DFT results

Calculations on Al3In2As3P2 (space group R3m) (under 1.5 GPa pressure) with DFT-HSE06 yield a theoretical smallest direct gap of 2.318 eV.